Simulation summary

rev-vdW-DF2 run on α-cristobalite SiO2(101) surface with 4.9 single silanol groups per nm², band of the O-H stretch of weakly hydrogen-bonded OH bonded to Si (the higher in wavenumber of 2 such; 2 modes per cell) at the reacting site before the step O-HfCl3* + glycol → O-HfCl2(OCH2CH2OH)* + HCl (earlier: HfCl4 binds at O-H and loses Cl as HCl), slab model with a cell area of 1.6 nm² (remark: such values missed their lab check in r2SCAN+rVV10) finished: harmonic vibrational frequency (intensity-weighted average) = 3644 1/cm